Computed values

* ScGe3N5 (space group Pnma): DFT (r2SCAN) formation energy -0.56 eV/atom
* orthorhombic LiHgPb₂ (space group Pmmm, No. 47): DFT (r2SCAN) formation energy -0.14 eV/atom
* orthorhombic LaPd₆Si₃ (space group Pnma, No. 62): DFT (r2SCAN) density 8.50 g/cm³, energy above competing phases 137 meV/atom, cohesive energy 4.93 eV/atom, states at Fermi level 0.41 per eV per atom
* monoclinic LaW₂As₅ (space group P2₁, No. 4): r2SCAN+rVV10 density 8.61 g/cm³, energy above competing phases 114 meV/atom, cohesive energy 4.97 eV/atom, states at Fermi level 0.19 per eV per atom
* triclinic Pt₂CrTiO₆ (space group P1̄, No. 2): r2SCAN+U formation energy -1.81 eV/atom
* Ge2Sb4Se3 (space group R-3m): r2SCAN+rVV10 magnetic moment 0.00 μB/atom
* Nb7C2 (space group P21): DFT (r2SCAN) formation energy -0.24 eV/atom
* tetragonal NbFe₄Si₂(310) slab (space group P4₂/mnm, No. 136): DFT (r2SCAN) work function 4.26 eV
* rhombohedral HfTiMn₄ (space group R3m, No. 160): DFT (r2SCAN) volume 14.9 Å³/atom
* orthorhombic YMnB₂ (space group Pnma, No. 62): DFT (r2SCAN) shear modulus 112 GPa, Young's modulus 256 GPa
* triclinic BaIrO₄ (space group P1̄, No. 2): hybrid DFT (HSE06) calculated band gap 1.79 eV
* hexagonal Zn₂GaMoO₅ (space group P6₃/mmc, No. 194): r2SCAN+U formation energy -1.91 eV/atom
* orthorhombic MnCrF₇ (space group Cccm, No. 66): r2SCAN+U+rVV10 largest atomic moment 3.32 μB, magnetisation 0.53 T, lead of parallel spins over the best other order 2 meV per magnetic atom
* monoclinic Ca₂SnSiTe₆ (space group C2/m, No. 12): DFT (r2SCAN) formation energy -0.71 eV/atom
* SrLaVO4 (space group Cc): DFT (r2SCAN) shear modulus 77 GPa, Young's modulus 196 GPa
* tetragonal Pb₂IrO₄ (space group P4₂/mbc, No. 135): DFT (r2SCAN) formation energy -1.08 eV/atom